First-principles data

Within r2SCAN+rVV10, K2V2S5(11-1) [C2/c] is found to have a surface energy σ of 0.22 J m⁻².
Within r2SCAN+rVV10, ZrSn2O6 [Pbcn] is found to have a theoretical density of 6.45 g/cm3, an energy relative to competing phases of 39 meV per atom and a cohesive energy of 5.86 eV/atom.
LuGaO [R-3m] was studied in r2SCAN meta-GGA, where its net spin moment equals 0.00 μB/atom.
Si3BC3S [P-3m1] was studied in r2SCAN+rVV10, where its theoretical density equals 2.99 g/cm3, its energy relative to competing phases equals 34 meV per atom and its cohesive energy equals 6.21 eV/atom.
Within the learned potential PET-MAD, at its own relaxed structure and not DFT's, Ti2Pt3 [Immm] is found to have an equilibrium volume predicted by a machine-learned interatomic potential of 15.43 Å^3/atom, an E_f (MLIP energies, MLIP-relaxed geometries) of -0.990 eV/atom and a ΔE_MLIP vs. competing phases (all phases MLIP-relaxed) of 33 meV per atom.
Cu5O4 [P-1] was studied in HSE06 hybrid DFT, where its cell volume per atom equals 11.1 Å^3/atom.
Within r2SCAN+rVV10, Sc2Si5Sb3 [Cm] is found to have a cell volume per atom of 24.3 Å^3/atom.
GeV2S7 [P-1] was studied in r2SCAN+rVV10 (remark: the magnetic order is undecided), where its maximum local moment m_max equals 0.91 μB, its magnetisation μ0M equals 0.00 T and its energetic preference for ferromagnetism over the lowest-lying alternative ordering equals -1 meV per magnetic atom.